Computed values

Sn_Si in dinickel silicide in Pnma was studied in r2SCAN (remark: not checked against measurements), where its dissolution energy of Sn with elemental bulk Sn and Si as reference states equals 1.82 eV.
In_Hf in ferroelectric orthorhombic hafnia (charge 0, spin 1/2, about C1 symmetry, nucleus: Hf with 7 O at 2.04 to 2.22 Å, 2.04 Å from the atom with the most spin) was studied in DD-PBE0 on HSE06 geometries (remark: a lower, rearranged state exists; the electron may be partly the host's own; the isotropic part lacks core polarization), where its Hf-177 isotropic HFCC equals -23.8 MHz and its ¹⁷⁷Hf anisotropic hyperfine parameter b (A∥ = a + 2b) equals 0.65 MHz.